Simulation summary

## rhombohedral HfHS [R-3m]
r2SCAN+rVV10 results
exfoliation energy per unit area: 21.6 meV Å⁻²

## rhombohedral MnGe2Se4 [R-3m]
r2SCAN+rVV10 results
exfoliation energy per unit area: 21.1 meV Å⁻²
exfoliation energy per unit area without the van der Waals term: 5.2 meV Å⁻²